r²SCAN run on polar orthorhombic (Pca21) HfO2 with La on 6.25% of the cation sites and compensating vacancies on 1.56% of the O sites, clamped to the polar phase's (111) plane at +1% biaxial strain, in its own lowest orientation, one quasi-random Hf30La2O63 cell (remark: not checked against measurements) finished: calculated energy gap (counting any defect levels) = 4.04 eV
RPBE//rev-vdW-DF2 run on reaction Ni(EtCp)2* → Ni(EtCp)* + (EtCp)* on Ni/Si-terminated NiSi(111) precovered with 3.9 CH3 per nm², A = 1.54 nm² (remark: a lower path may have been missed; any barrier to entering the layer is left out; DFT didn't follow the whole path) finished: ETS relative to the gas-phase reactant = 2.00 eV
optB88-vdW//rev-vdW-DF2 run on dissociation of adsorbed CHCHC(CC)CC into adsorbed CCHC(CC)CC and H on the Al/Ru-terminated RuAl(110) surface (remark: the same calculation in rev-vdW-DF2 missed its lab check) finished: energy barrier for the surface reaction from the adsorbed initial state = 0.33 eV
r²SCAN run on amorphous In-Ga-Zn oxide (In:Ga:Zn = 2:1:2), O atom (bonded to 3 In and 1 Ga; 3.33 Å from the defect) at an O vacancy with one H 2.1 Å away (charge -1; as H on metal; the missing O was bonded to 3 In and 1 Zn; the metals nearest to the vacant site are Zn at 1.7 Å, In at 1.7 Å, In at 2.1 Å, In at 2.6 Å and Zn at 3.6 Å) (remark: not checked against measurements; a learned potential made the glass; it may ionize in a larger cell; metals trap two of the electrons, and in HSE06 such forms are almost never as stable as charge +1; without the cell's charged background, about 0.2 eV higher per unit of positive charge; with the core hole its sign may differ) finished: O 1s binding energy shift in the initial-state approximation, relative to the O mean in the pristine film = 0.28 eV, initial-state O 1s core-level binding energy shift relative to the same atom in the defect-free structure = 0.14 eV
PBEsol on r2SCAN geometries run on Ni₂Si [Pnma, #62], vacancy-assisted molybdenum migration, Ni-site species + V_Ni pair, cell setting with b < a < c (remark: not checked against measurements; activation energies built on it missed their lab check) finished: migration barrier Em (∥ [010]) = 1.84 eV, upper bound on the barrier to 3D long-range migration, Em = 2.26 eV, peak energy of the highest impurity–vacancy exchange step, measured from the most strongly bound impurity–vacancy pair = 1.54 eV
CCSD(T)//ωB97X-D3(BJ) run on gas-phase dissociative ionization e⁻ + YCl3(OMe2) → YCl3⁺ + Me2O + 2 e⁻ (remark: not checked against measurements) finished: 0 K thermochemical limit for the reaction = 12.21 eV
r²SCAN run on amorphous Ga-Zn oxide (Ga:Zn = 5:1), O atom (bonded to 2 Ga and 1 Zn; 3.46 Å from the defect) at an O vacancy (charge 0; the missing O was bonded to 3 Ga; nearest metals Ga at 1.5 Å, Ga at 1.8 Å, Ga at 2.4 Å, Zn at 3.2 Å and Ga at 3.5 Å) (remark: not checked against measurements; a learned potential made the glass; with the core hole its sign may differ) finished: O 1s binding energy shift in the initial-state approximation, relative to the O mean in the pristine film = 0.09 eV, initial-state O 1s core-level binding energy shift relative to the same atom in the defect-free structure = 0.22 eV
HSE run on α-quartz SiO2 [P3221], P on Si's site next to a vacancy of Si, net spin 2 μB at charge +1 and 1 μB at charge 0 (remark: one vibration describes it poorly; from an extrapolated curve; such barriers missed their lab check, and real ones can be far lower) finished: classical electron capture barrier at charge +1 from the configuration coordinate diagram = 0.39 eV
LAK on r2SCAN geometries run on amorphous oxide with a metal composition of In:Ga:Zn = 5:1:3, Ga atom (bonded to 5 O; 3.53 Å from the defect) at an O vacancy holding one H (charge +1; as H on metal; the missing O was bonded to 2 In and 2 Zn; nearest metals In at 1.9 Å, Zn at 2.0 Å, Zn at 2.4 Å, In at 2.6 Å and Ga at 3.5 Å) (remark: such values missed their lab check; a learned potential made the glass; the sign means little, as η is near 1) finished: ⁷¹Ga NMR quadrupolar coupling parameter C_Q = -12.1 MHz
rev-vdW-DF2 run on the reaction SiCl3F* → SiCl2F* + Cl* on Si/Ti-terminated C54-TiSi2(131) (axes a < b < c) (remark: this method missed its lab check) finished: energy barrier for the surface reaction from the adsorbed initial state = 0.26 eV, ETS relative to the gas-phase reactant = -0.50 eV
r2SCAN+rVV10 run on InMe3 adsorbed on hydroxylated tetragonal SrTiO3(001), SrO-ended, with 3.3 OH that bridge two Sr and 3.3 lattice OH per nm², molecular adsorbate, areal density 0.83 nm⁻² (remark: the real surface's reconstruction is left out; the surface is metastable, as it has a lower form; a bond of the surface opens) finished: adsorbate charge state from Bader charge analysis (net charge, electron gain negative) = -0.13 e, vacuum level shift upon adsorption = 0.49 eV
r²SCAN run on amorphous oxide with a metal composition of In:Ga:Zn = 3:2:1, O atom (bonded to 3 In and 1 Ga at 1.85 to 2.35 Å), pristine, quenched model 5 (remark: such values missed their lab check; a learned potential made the glass) finished: ¹⁷O QCC (C_Q) = -2.72 MHz, quadrupole asymmetry parameter η = 0.69
r²SCAN run on a-InZnO (In:Zn = 5:1), O atom (bonded to 3 In; to 4 In without the defect; 1.81 Å from the defect) at an O vacancy (charge +2; the missing O was bonded to 3 In; nearest metals In at 1.9 Å, In at 2.0 Å, In at 2.2 Å, In at 3.7 Å and In at 3.9 Å) (remark: such values missed their lab check; a learned potential made the glass) finished: ¹⁷O QCC (C_Q) = 5.39 MHz, quadrupole asymmetry parameter η = 0.49
RPBE//r2SCAN+rVV10 run on uncovered monoclinic WO₃ (001), etch step Cl2(g) → Cl (on 1 O) + Cl (on 1 W) (Cl2 breaking its Cl-Cl bond), cell area 1.08 nm² (remark: not checked against measurements) finished: E_ads before reaction (negative = bound) = 0.25 eV, product energy with respect to the separated reactants = 1.67 eV
RPBE at r2SCAN's lattice run on wurtzite GaN, (P_N–Ca_Ga) defect complex, charge 0, C3v symmetry, local vibrational mode: the 2nd highest of 2, mainly a stretch of Ca-P, in a phonon gap (remark: its lab check passed, but had no case like this) finished: harmonic vibrational wavenumber = 388 1/cm
HSE06 on r2SCAN+rVV10 geometries run on anatase TiO₂/GeO₂ (100) superlattice, 2 and 1 cation planes in turn, stress-free, space group Imma (remark: not checked against measurements) finished: calculated energy gap = 4.07 eV